Calculated properties

RPBE run on Pb impurity at the Σ5 (210)[001] symmetric tilt grain boundary in face-centered cubic Al, areal solute density 1/0.89 nm⁻² (remark: the same calculation in r2SCAN missed its lab check) finished: minimum segregation energy over all sites, relative to a substitutional site in bulk Al (negative if bound) = -1.06 eV